Computed values

crystal  symmetry  system  functional  remark  result
Cu2AuZn3  P4/mmm  -  GGA-PBEsol  without LO-TO splitting  highest zone-center phonon 202 cm⁻¹
LaPtGa3  I4mm, #107  -  HSE12s  -  density of states within about 0.2 eV of the Fermi level 0.351 states/eV per atom
ZrTiAg  P4/nmm, #129  -  GGA-PBEsol  -  volume 18.4 Å³ per atom
2H-gallium phosphide  -  +3% biaxial strain in the (11-20) plane  LDA  -  energy relative to the unstrained cell 21.01 meV/atom; mean in-plane stress, positive in tension 5.432 GPa
AgTlGeF6  P312  -4.5% biaxial strain in the (0001) plane, other dimensions held  HSE06+BSE  -  binding energy of the lowest direct exciton 1.994 eV; refractive index at 589 nm with excitons 1.713
Rh2CuZn3  Cmmm, #65  -  GGA-PBEsol  -  formation energy -0.35 eV per atom
Ba4YLu3O10  C2, #5  -  HSE  -  formation energy -3.19 eV per atom
CaGe2Zn2  I4/mmm, #139  -  GGA-PBEsol  -  resistivity times mean free path, ρλ (along c) 18.01 10⁻¹⁶ Ω m²